## C₃H₉In (space group P4₂/n, No. 86)
rVV10 results
remark: without LO-TO splitting
highest zone-center phonon: 3078 cm-1

## Ge₇S₂SeTe₄ (space group R3m, No. 160)
SevenNet-l3i5 (machine-learned potential) results
remark: without LO-TO splitting
highest zone-center phonon: 238 cm-1